Computed values

aluminium nitride (F-43m), Al-site C at the (111) ISF, in the q = +1 charge state
functional: HSE06 on r2SCAN geometries (VASP)
remark: not checked against measurements; uncertain by about 0.02 eV from the potential step across the fault
dopant segregation energy at the site closest to the fault plane, taken from the side of the polar fault with the lower dopant energy, negative values meaning segregation is favored: 0.153 eV
dopant segregation energy at the most favorable site near the fault, taken from the side of the polar fault with the lower dopant energy, negative values meaning segregation is favored: 0.016 eV

platinum (Fm-3m), Ga substituting for Pt at the unstable stacking fault for 1/6[11-2] slip on (111)
functional: r2SCAN meta-GGA
remark: not checked against measurements
segregation energy at the site closest to the fault plane (negative = bound): 0.004 eV
segregation energy at the lowest-energy site near the fault (negative = bound): -0.034 eV
Δγ per 1% of sites (dilute random solution estimate): -3.6 mJ/m²

zinc(II) sulfide (F-43m), Cu interstitial at the (111) intrinsic stacking fault, in the q = +1 charge state
functional: PBEsol on r2SCAN geometries
remark: not checked against measurements
minimum segregation energy over sites in the planar fault, for the side of the polar fault on which the defect has the lower energy, negative if bound to the fault: 0.123 eV
dopant segregation energy at the most favorable site near the fault, taken from the side of the polar fault with the lower dopant energy, negative values meaning segregation is favored: -0.002 eV

In in place of one N atom 2.4 Å below the N-terminated ε-TaN(10-11) surface
functional: BEEF-vdW on rescaled rev-vdW-DF2 geometries
remark: the same calculation in rev-vdW-DF2 missed its lab check on pure metals; metastable, as a structure with a displaced host atom lies over 1 eV lower; reference state: metastable, as a structure with a displaced host atom lies over 1 eV lower
energy of segregation from the corresponding site 4.8 Å deep to this site (negative if favorable): -0.98 eV

elemental silicon (Fd-3m), substitutional N solute on the Si site at a coherent (111) twin boundary, q = 0, impurity together with the carrier it contributes, as at high dopant concentration
functional: PBEsol on r2SCAN geometries
remark: not checked against measurements
segregation energy at the site closest to the fault plane (negative = bound): -0.007 eV
segregation energy at the lowest-energy site near the fault (negative = bound): -0.078 eV

zirconium(III) nitride (Fm-3m), vanadium on a zirconium site at a coherent twin boundary on (111) passing through the cation plane
functional: PBEsol on r2SCAN geometries
remark: not checked against measurements; this method finds another magnetic state
segregation energy at the site closest to the fault plane (negative = bound): 0.309 eV
segregation energy at the lowest-energy site near the fault (negative = bound): 0.042 eV

InSb (F-43m), O on Sb's site at the intrinsic stacking fault on (111), charge +1
functional: PBEsol on rescaled r2SCAN geometries (VASP)
remark: not checked against measurements; the reference site may not be converged; uncertain by about 0.005 eV from the potential step across the fault
dopant segregation energy at the site closest to the fault plane, taken from the side of the polar fault with the lower dopant energy, negative values meaning segregation is favored: -0.058 eV

metallic silver (Fm-3m), substitutional Pt solute on the Ag site at a coherent (111) twin boundary
functional: RPBE on rescaled r2SCAN geometries (VASP)
remark: not checked against measurements
segregation energy at the site closest to the fault plane (negative = bound): 0.014 eV
segregation energy at the lowest-energy site near the fault (negative = bound): 0.008 eV

one Pt-for-Al substitution 2.9 Å deep in NiAl(100) with Al termination
functional: rev-vdW-DF2
remark: this method missed its lab check on pure metals
energy of segregation from the corresponding site 5.7 Å deep to this site (negative if favorable): -0.60 eV

Ta_Si in ScSi(010) (Sc-terminated, site depth 2.1 Å), lattice parameters c < a < b, Ta relaxed off-site
functional: rev-vdW-DF2
remark: this method missed its lab check on pure metals; a host atom moved far off its site; reference state: run without spin, though it may be magnetic
energy of segregation from the corresponding site 5.4 Å deep to this site (negative if favorable): -0.57 eV

H_Co defect 0.1 Å beneath the Co/Si-terminated (100) surface of CoSi, H in a side position in the vacancy, including vacancy formation
functional: r2SCAN+rVV10 on rescaled rev-vdW-DF2 geometries
remark: the same calculation in rev-vdW-DF2 missed its lab check on pure metals; the slab may have a lower magnetic state
energy of segregation from the corresponding site 4.3 Å deep to this site (negative if favorable): -1.47 eV

boron monoarsenide (F-43m), He interstitial at the (111) coherent twin boundary, rotational twin, charge state 0
functional: r2SCAN (VASP)
remark: not checked against measurements
segregation energy at the lowest-energy site in the fault (negative = bound): -0.426 eV

Ru in place of one Al atom in the top plane of the Al/Ru-terminated RuAl(110) surface
functional: RPBE on rescaled rev-vdW-DF2 geometries
remark: the same calculation in rev-vdW-DF2 missed its lab check on pure metals; reference state: magnetic, but relaxed without spin
energy of segregation from the corresponding site 4.2 Å deep to this site (negative if favorable): -0.09 eV

titanium (P6_3/mmc), Se substituting for Ti at the unstable stacking fault for 1/3[-12-10] slip on (10-10)
functional: PBEsol on r2SCAN geometries
remark: not checked against measurements
segregation energy at the site closest to the fault plane (negative = bound): 0.225 eV
segregation energy at the lowest-energy site near the fault (negative = bound): -0.477 eV

elemental ruthenium (Fm-3m), substitutional Cd solute on the Ru site at a coherent (111) twin boundary
functional: r2SCAN meta-GGA
remark: not checked against measurements; the reference site may not be converged
segregation energy at the site closest to the fault plane (negative = bound): 0.397 eV
segregation energy at the lowest-energy site near the fault (negative = bound): -0.093 eV

osmium (P6_3/mmc), In solute atom at an Os lattice site near the I2 SF on (0001)
functional: r2SCAN meta-GGA
remark: not checked against measurements; the reference site may not be converged
segregation energy at the site closest to the fault plane (negative = bound): -1.014 eV

substitutional Ir at the Rh site 2.3 Å below the Al/Rh-terminated RhAl(110) surface
functional: rev-vdW-DF2
remark: this method missed its lab check on pure metals; reference state: run without spin, though it may be magnetic
energy of segregation from the corresponding site 4.3 Å deep to this site (negative if favorable): 0.04 eV

single Ni_Si substitution in the top atomic plane of the Si-terminated (021) surface of C49-TiSi2, axes a < c < b, Ni shifts off its nominal site
functional: rev-vdW-DF2
remark: this method missed its lab check on pure metals; the real surface would probably be partly covered by its own adatoms; reference state: not fully relaxed
energy of segregation from the corresponding site 5.4 Å deep to this site (negative if favorable): 0.05 eV

gallium monophosphide (F-43m), substitutional C solute on the Ga site at a coherent (111) twin boundary, rotational twin, charge state +1
functional: PBEsol on rescaled r2SCAN geometries (VASP)
remark: not checked against measurements; uncertain by about 0.005 eV from the potential step across the fault
dopant segregation energy at the site closest to the fault plane, taken from the side of the polar fault with the lower dopant energy, negative values meaning segregation is favored: 0.037 eV
dopant segregation energy at the most favorable site near the fault, taken from the side of the polar fault with the lower dopant energy, negative values meaning segregation is favored: -0.035 eV

one iridium atom incorporated in delta-phase Ni2Si at the silicon lattice site 3.1 Å below the (100) surface terminated by nickel, c > a > b cell setting
functional: r2SCAN+rVV10 on rescaled rev-vdW-DF2 geometries
remark: the same calculation in rev-vdW-DF2 missed its lab check on pure metals; a whole plane shifted sideways, so it may depend on the slab's size
energy of segregation from the corresponding site 3.5 Å deep to this site (negative if favorable): -0.17 eV

cadmium(II) selenide (P6_3mc), S solute atom at an Se lattice site near the I2 SF on (0001), in the q = 0 charge state
functional: PBEsol on rescaled r2SCAN geometries (VASP)
remark: not checked against measurements
segregation energy at the site closest to the fault plane (negative = bound): 0.005 eV
segregation energy at the lowest-energy site near the fault (negative = bound): 0.001 eV

boron monophosphide (F-43m), He interstitial at the (111) coherent twin boundary, rotational twin, charge state 0
functional: HSE06 on r2SCAN geometries (VASP)
remark: not checked against measurements
segregation energy at the lowest-energy site in the fault (negative = bound): -0.551 eV

gold (Fm-3m), substitutional Ga solute on the Au site at a coherent (111) twin boundary
functional: PBEsol on rescaled r2SCAN geometries (VASP)
remark: not checked against measurements
segregation energy at the site closest to the fault plane (negative = bound): -0.035 eV